## individual N2 molecule on an unsupported graphene monolayer containing a single-ring six-vacancy cluster with 6 N_C substitutions on its rim
r²SCAN+rVV10 results
remark: r2SCAN+rVV10 missed its lab check on the few such cases measured
ETS − E_sheet − E_gas for permeation: 0.31 eV
adsorption energy (in its physisorption well on the way in, negative if bound): -0.176 eV
adsorption energy (in its physisorption well on the way out, negative if bound): -0.104 eV
barrier to pass through the sheet from its deepest physisorption well: 0.48 eV

## one H2 molecule on free-standing monolayer h-BN with a four-atom hole (one N and its three neighbours) whose 6 rim atoms are replaced by O
rev-vdW-DF2 on r²SCAN+rVV10 geometries results
remark: r2SCAN+rVV10 missed its lab check on the few such cases measured; partly strain, at r2SCAN+rVV10's lattice constant
ETS − E_sheet − E_gas for permeation: 0.314 eV
permeation barrier from the physisorbed state: 0.39 eV